When CaPtCu4 (No. 65) (slab: large) is calculated with RPBE (remark: −3.98 eV and −3.21 eV on other faces), the adsorption energy of O less that of OOH by RPBE is -4.91 eV.
When Pt6Cu5In (No. 12) (slab: large) is calculated with RPBE, the adsorption energy of O less that of OOH by RPBE is -2.76 eV.